Zn4MgS3Te2 [Cm], neutral Te vacancy (next to 3 Mg and 1 Zn), 30-site supercell, all Δμ = 0 relative to the elemental phases by r2SCAN+D3(BJ)-ATM -> formation energy 2.19 eV
Ti8C5O3 [R-3m], neutral O vacancy, 32-site supercell, all Δμ = 0 relative to the elemental phases by SevenNet-l3i5 (machine-learned potential) -> formation energy 4.97 eV